Calculated properties

* AlGa2N2P (P3m1, No. 156), at p = 5 GPa: M06-SX calculated E_g 0.00 eV
* CoNiSi2Ti2 (R3m, No. 160): PBEsol+SOC calculated E_g 0.00 eV